| Compound | Space group | Case | Method | Remark | Result |
|---|---|---|---|---|---|
| Ti3Zr | Pmm2 | - | DFT-LDA | - | near-Fermi-level density of states (DOS, window half-width ≈ 0.2 eV) 1.261 states/eV per atom; average electron speed at the Fermi level 2.195 10⁵ m/s |
| strontium magnesium zinc germanide (SrMgZn$_{2}$Ge$_{2}$) | P$\bar{3}$m1 | (0001) biaxial strain, ε = -0.8% | GGA-PBEsol | - | near-Fermi-level density of states (DOS, window half-width ≈ 0.2 eV) 0.192 states/eV per atom; E$_{strain}$ 1.160 meV/atom; mean in-plane normal stress in the tension-positive convention -1.257 GPa |
| barium rhodium boride (BaRh$_{3}$B$_{2}$) | P6/mmm | +2% (0001) biaxial strain, out-of-plane dimension fixed | r2SCAN+SOC | - | near-Fermi-level density of states (DOS, window half-width ≈ 0.2 eV) 0.282 states/eV per atom; E$_{strain}$ 14.85 meV/atom; mean in-plane normal stress in the tension-positive convention 8.064 GPa |
| LaMg2Zn2 | I4/mmm | - | r2SCAN meta-GGA | - | near-Fermi-level density of states (DOS, window half-width ≈ 0.2 eV) 0.784 states/eV per atom; free-carrier plasma energy averaged over all directions 5.024 eV; Drude plasma frequency for light polarized in the basal plane 5.320 eV; ω$_{p}$ ∥ c 4.371 eV; directionally averaged resistivity–mean free path product 11.04 10⁻¹⁶ Ω m²; ρλ figure of merit for basal-plane transport 9.767 10⁻¹⁶ Ω m² |
| La2InSi | Fm-3m | - | HSE06 hybrid DFT | - | near-Fermi-level density of states (DOS, window half-width ≈ 0.2 eV) 0.672 states/eV per atom; average electron speed at the Fermi level 4.847 10⁵ m/s |
| Hf-Au compound HfAu$_{4}$ | I4/m | +1% axial strain in the [001] direction | r2SCAN meta-GGA | - | near-Fermi-level density of states (DOS, window half-width ≈ 0.2 eV) 0.269 states/eV per atom |
| scandium zirconium magnesium nitride (ScZr$_{2}$MgN) | P4/mmm | (001) biaxial strain, ε = +2.4% | GGA-PBEsol | - | near-Fermi-level density of states (DOS, window half-width ≈ 0.2 eV) 0.505 states/eV per atom; E$_{strain}$ 17.41 meV/atom; mean in-plane normal stress in the tension-positive convention 6.154 GPa |
| Nb-Mo-Pd compound NbMoPd | P4/nmm | - | LAK | - | near-Fermi-level density of states (DOS, window half-width ≈ 0.2 eV) 0.595 states/eV per atom |
| titanium tantalum tin selenide (TiTaSnSe$_{6}$) | P3m1 | with the lattice vectors of HfTaSnSe$_{6}$ | HSE06+D3(BJ) | - | near-Fermi-level density of states (DOS, window half-width ≈ 0.2 eV) 0.268 states/eV per atom |
| GaAl$_{3}$N$_{2}$As$_{2}$ | P3m1 | - | rMS-RPBEl | - | near-Fermi-level density of states (DOS, window half-width ≈ 0.2 eV) 0.112 states/eV per atom |
| Si$_{2}$Ge$_{3}$C | Imm2 | at 10 GPa | r2SCAN meta-GGA | - | near-Fermi-level density of states (DOS, window half-width ≈ 0.2 eV) 0.029 states/eV per atom |
| GaAl$_{2}$PBi$_{2}$ | P3m1 | with the lattice vectors of GaAl$_{2}$PSb$_{2}$ | r2SCAN meta-GGA | - | near-Fermi-level density of states (DOS, window half-width ≈ 0.2 eV) 0.067 states/eV per atom |
| manganese rhodium boride (Mn$_{2}$RhB$_{2}$) | Cmmm | - | vdW-DF-cx | - | near-Fermi-level density of states (DOS, window half-width ≈ 0.2 eV) 0.683 states/eV per atom; spin polarization around the Fermi energy -11.89 %; maximum site-projected spin moment 2.446 μ_B |
| magnesium rhodium nickel carbide (MgRhNi$_{2}$C) | P4/mmm | with the lattice vectors of MgCoNi$_{2}$C | r2SCAN meta-GGA | - | near-Fermi-level density of states (DOS, window half-width ≈ 0.2 eV) 0.377 states/eV per atom; maximum site-projected spin moment 0.000 μ_B; free-carrier plasma energy averaged over all directions 3.910 eV; Drude plasma frequency for light polarized in the basal plane 3.517 eV; ω$_{p}$ ∥ c 4.597 eV; directionally averaged resistivity–mean free path product 14.65 10⁻¹⁶ Ω m² |
| Ru2RhPt | P2/m | - | MS-PBEl | doubtful: the average over energy may be far from the value at the Fermi level itself, and can even change the other way | near-Fermi-level density of states (DOS, window half-width ≈ 0.2 eV) 1.157 states/eV per atom |
| Mo2O2IBr3 | P1 | - | r2SCAN meta-GGA | doubtful | near-Fermi-level density of states (DOS, window half-width ≈ 0.2 eV) 0.316 states/eV per atom; maximum site-projected spin moment 0.827 μ_B |
| cobalt palladium platinum nitride (CoPdPt$_{2}$N) | P4/mmm | with the lattice vectors of CoPdNi$_{2}$N | DFT-LDA | - | near-Fermi-level density of states (DOS, window half-width ≈ 0.2 eV) 1.126 states/eV per atom; spin polarization around the Fermi energy -36.74 %; maximum site-projected spin moment 0.937 μ_B |
| BaHgSn | P-6m2 | - | DFT-LDA | - | near-Fermi-level density of states (DOS, window half-width ≈ 0.2 eV) 0.479 states/eV per atom; average electron speed at the Fermi level 2.895 10⁵ m/s |
| Ta-Ni-Cu-Al compound TaNiCuAl | F$\bar{4}$3m | - | GGA-PBEsol | - | near-Fermi-level density of states (DOS, window half-width ≈ 0.2 eV) 0.481 states/eV per atom; average electron speed at the Fermi level 4.394 10⁵ m/s; polycrystalline shear modulus in the Voigt-Reuss-Hill approximation 59.31 GPa; E$_{VRH}$ 161.4 GPa; stiffness matrix element C11 232.5 GPa; stiffness matrix element C12 173.4 GPa |
| Zr-Ru-Al compound Zr$_{5}$RuAl$_{4}$ | P4/mmm | - | HSE06 hybrid DFT | - | near-Fermi-level density of states (DOS, window half-width ≈ 0.2 eV) 0.550 states/eV per atom |
| zirconium cobalt germanide (ZrCoGe) | P4/nmm | - | BEEF-vdW | - | near-Fermi-level density of states (DOS, window half-width ≈ 0.2 eV) 0.881 states/eV per atom |
| LaZrAg2Sb2 | P-3m1 | - | GGA-PBEsol | - | near-Fermi-level density of states (DOS, window half-width ≈ 0.2 eV) 0.488 states/eV per atom; polycrystalline shear modulus in the Voigt-Reuss-Hill approximation 32.38 GPa; E$_{VRH}$ 86.30 GPa; stiffness matrix element C11 145.7 GPa; stiffness matrix element C12 62.24 GPa; stiffness matrix element C13 76.17 GPa |
| Zr$_{6}$C$_{2}$O | P$\bar{3}$1m | - | optB88-vdW | - | near-Fermi-level density of states (DOS, window half-width ≈ 0.2 eV) 0.950 states/eV per atom |
| Mg-Pt-Cu-Ga compound MgPtCuGa | F$\bar{4}$3m | - | r2SCAN meta-GGA | - | near-Fermi-level density of states (DOS, window half-width ≈ 0.2 eV) 0.284 states/eV per atom; average electron speed at the Fermi level 11.21 10⁵ m/s |